Calculated properties

formula & case & theory & remark & ⟨M–O⟩ bond length of 4-coordinated O at the negative polar (P⁻) termination [Å] & mean net atomic charge from Bader analysis for oxygen bonded to 4 cations on the face at the negative end of the polarisation [e] & average M–(μ_2-OH) bond length at the P− surface [Å] & ⟨q$_{Bader}$⟩ for OH coordinated by 2 cations on the negative polar face [e] \\
\hline
unsupported 5-cation-layer (111) slab cleaved from ferroelectric o-Hf$_{0.5}$Zr$_{0.5}$O$_{2}$ (Pca21) & [001] polar axis, Hf and Zr on alternating atomic planes, HF adsorbed on both surfaces at 1 per 45 Å² each & r2SCAN+rVV10 & not checked against measurements & 2.19 & -1.33 & 2.16 & -0.67 \\